DFT results

| Compound | Space group | Case | Method | Remark | Result |
|---|---|---|---|---|---|
| HfW₂AlN₄ | No. 156 | constrained to the NbW₂AlN₄ lattice | HSE | - | calculated energy band gap 0.00 eV |
| Sn₃P₄ | No. 215 | - | LAK | - | calculated direct gap Eg,dir 1.454 eV |
| Sn₃SSe₅ | No. 156 | constrained to the Pt₃SSe₅ lattice | r2SCAN+D3(BJ) | without LO-TO splitting | highest Γ-point phonon frequency 337 cm⁻¹ |
| CsKS | No. 131 | - | GAM | - | formation energy per atom -0.85 eV/atom |
| InGa₅PAs₅ | No. 25 | - | HSE | - | calculated energy band gap 1.23 eV |
| K2ZnGeCl6 | R3 | +3% biaxial strain in the (10-10) plane | PET-OMAD-S (machine-learned potential) | without LO-TO splitting | highest Γ-point phonon frequency 346 cm⁻¹ |
| ScTlSnBr₆ | No. 149 | [1-100] axis strained uniaxially by +0.75% | r²SCAN | - | energy difference ΔE with respect to the unstrained lattice 0.060 meV per atom; σ_uniaxial (tensile > 0) 0.073 GPa |
| Lu2ScS4 | Cm | - | r²SCAN | - | density 5.712 g/cm³; mean nearest-neighbour (NN) spacing 2.610 Å; a 12.56 Å; unit-cell edge length b 3.773 Å; unit-cell parameter c 6.540 Å; interaxial angle β in the conventional cell 101.1 ° |
| Hf₃SSe₅ | No. 156 | at 2 gigapascals | rVV10 | without LO-TO splitting | highest Γ-point phonon frequency 298 cm⁻¹ |
| Ca2AgAlTe4 | I-42m | - | GGA-PBEsol | - | average volume per atom 36.1 Å³/atom |
| Hf₂RhAu | No. 123 | constrained to the Hf₂RhZn lattice | HSE | - | calculated energy band gap 0.00 eV |
| Al₃In₂NAs₄ | No. 44 | - | vdW-DF-C09 | - | N(E) within ~0.4 eV of EF 0.057 states/eV per atom; formation energy referenced to the Imm2 phases of In₅NAs₄ and Al₅NAs₄ 53.13 meV per atom |